Calculated properties

[LAK with a full core hole on r2SCAN geometries] amorphous form of InGaZnO₄, O atom (neighbours Ga at 1.86 Å (which has 4 O), Zn at 2.02 Å (4 O), In at 2.19 Å (5 O), In at 2.26 Å (6 O); 2.57 Å from the defect) at an O vacancy (charge 0; the missing O was bonded to 2 In, 1 Ga and 1 Zn; nearest metals In at 2.1 Å, Zn at 2.2 Å, In at 2.3 Å, Ga at 2.4 Å and Zn at 3.3 Å), broadening = 1 eV, energy calibrated to expt. ZnO peak (remark: such values missed their lab check; a learned potential made the glass): O K-edge XANES onset energy at σ = 0.25 Mb = 532.09 eV, centroid energy of the O K-edge absorption spectrum between 528 and 548 eV = 538.59 eV, location of the 1st of 3 maxima in the O K-edge absorption cross-section = 533.3 eV, photon energy of O K-edge absorption peak 2 of 3 = 534.8 eV, O K-edge absorption peak energy (3rd of 3 peaks) = 539.1 eV